First-principles data

Within r2SCAN meta-GGA, BeCrN2 in R3m is found to have a shear modulus of 199 GPa and a Young's modulus of 487 GPa. RbPaS3 in Pnma was studied in HSEsol, where its volume equals 28.7 Å³ per atom. Within r2SCAN meta-GGA, La3RuGe2 in Pnma is found to have a mass that the first step takes up as H2 of 0.20 %. Within r2SCAN meta-GGA, Y₂Cr₃Ge in C2 is found to have a calculated band gap of 0.00 eV. In2Se3 in R3m was studied in r2SCAN+rVV10, where its energy given off on taking up O2 equals 4.11 eV per molecule and its mass that the first step takes up as O2 equals 10.3 %. a (0001)-oriented CsAuCd₂ surface in R3m was studied in r2SCAN meta-GGA, where its surface energy equals 0.26 J/m². Mn₂CrSbS₆ in I2₁2₁2₁ was studied in r2SCAN+rVV10, where its volume equals 20.1 Å³ per atom. farringtonite-type Co3(PO4)2 in P21/c was studied in r2SCAN+U, where its calculated band gap equals 3.61 eV. Within r2SCAN meta-GGA, a (104)-oriented Mn₂Ir₃Al₃ surface in P4/mmm is found to have a surface energy of 2.24 J/m². KNa₃(O₂)₄ in C2/m was studied in r2SCANh, where its calculated least direct gap equals 1.80 eV, its density equals 2.31 g/cm³ and its energy above competing phases equals 1 meV/atom. Within r2SCAN+rVV10, In3Te4I in C2 is found to have a magnetic moment of 0.00 μB per atom. Within HSE06 hybrid DFT, beta-NaFeO2-type cadmium germanium nitride is found to have a magnetic moment of 0.00 μB per atom.